Calculated properties

* Ba1 Cu2 Sb4 (I4/mmm): r2SCAN magnetic moment 0.0 Bohr magnetons per atom